Calculated properties

| crystal | space group | system | functional | remark | result |
|---|---|---|---|---|---|
| LaFeI3Cl3 | R3 | - | r²SCAN+rVV10 | - | highest magnetic moment on any atom 3.86 Bohr magnetons; magnetic polarization J 0.00 T; energy change from FM to the most stable non-FM ordering -13 meV per magnetic atom |
| Na3MnAsCl2 | P4/nmm | - | PBE | - | E_f -1.22 eV/atom |
| Li2US2 | I4/mmm | - | PBE | - | net spin moment 0.71 μB/atom |
| Nb3Au2 | I4/mmm | - | r2SCAN | - | D_calc 12.63 g/cm3; decomposition energy (negative if stable) -33 meV per atom; atomization energy per atom 5.42 eV/atom; DOS at the Fermi level 0.68 per eV per atom |
| Cs3PtI | P-6m2 | - | r²SCAN+rVV10 | - | E_f -0.70 eV/atom |
| ScTa2C3 | I4/mmm | - | PBEsol | - | C p partial density of states at the Fermi level 0.090 per eV per atom of any kind |
| cubic RbCdCl3 | Pm-3m | - | HSE06 | - | calculated E_g^dir 3.94 eV |
| K2Cd3Te4 | P42/nnm | - | r²SCAN+rVV10 | - | cell volume per atom 34.3 Å3/atom |
| TlLuTa2O8 | P2 | - | DD-r²SCANH with spin-orbit coupling | - | calculated energy gap 4.64 eV |
| Cs2BaSrCl6 | P21/c | spin polarisation off | r2SCAN | - | cell volume per atom 37.8 Å3/atom |
| RbReO4 | I41/a | - | G0W0 with the Bethe-Salpeter equation (from r²SCAN) | - | calculated E_g^opt (G0W0+BSE) 4.45 eV; lowest direct exciton energy (G0W0+BSE) 4.45 eV; calculated binding energy of the exciton associated with the optical gap 2.98 eV |
| CdMnO2 | R-3m | start: HSE06 | G₀W₀@HSE06 | - | E_g (G0W0/HSE06) 1.54 eV; minimum spin-conserving direct band gap (HSE06+G0W0) 1.55 eV; spin splitting of the conduction band edge (HSE06+G0W0) 0.00 eV; valence band edge spin splitting (HSE06+G0W0) 0.00 eV |
| Al2VO4(PO4) | P21212 | - | r²SCAN+U | - | E_f -2.84 eV/atom |
| PtGeI6 | R-3 | - | rev-vdW-DF2 | - | cell volume per atom 34.1 Å3/atom |
| Th2OsSi3 | Fmmm | - | r2SCAN | - | E_f -0.80 eV/atom |
| PbBr2 | R-3m | - | vdW-DF-cx | - | net spin moment 0.00 μB/atom |
| BaPb6Ti7O21 | P4mm | - | r²SCAN+rVV10 | - | D_calc 7.75 g/cm3; decomposition energy (negative if stable) 6 meV per atom; atomization energy per atom 6.01 eV/atom |
| Na2Ag2GeO4 | Pban | - | r2SCAN | - | calculated energy gap 1.16 eV |
| GdRu2P2 | I4/mmm | - | r2SCAN | - | G-modulus 105 GPa; tensile modulus 258 GPa |
| Cs2HgPb | Cmcm | - | r2SCAN | - | D_calc 5.82 g/cm3; decomposition energy (negative if stable) -3 meV per atom; atomization energy per atom 1.49 eV/atom |
| Ca2BN2(N3) | C2/m | - | r²SCAN+rVV10 | - | D_calc 2.22 g/cm3; atomization energy per atom 5.23 eV/atom |
| K3Tb(PO4)2 | P21/m | - | r2SCAN | 4f moments left out | net spin moment 0.00 μB/atom |
| NaCu6Se2 | P4/mmm | - | r²SCAN+rVV10 | - | cell volume per atom 15.5 Å3/atom |
| LiCuNb2S4 | Pmma | - | r²SCAN+rVV10 | - | net spin moment 0.00 μB/atom |